{"formula": "cubic yttrium oxide", "case": "substitutional Co impurity at the Y site (Co_Y), q = +2, S = 3, 6-coordinate Y site, mean Y–O distance 2.28 Å, near-C1 symmetry", "xc": "r2SCAN on HSE06 geometries", "remark": "a lower, rearranged state exists", "summed spin population Σρ(Co) [electrons]": 3.20, "summed spin population Σρ(O) [electrons]": 2.78, "summed spin population Σρ(Y) [electrons]": 0.01}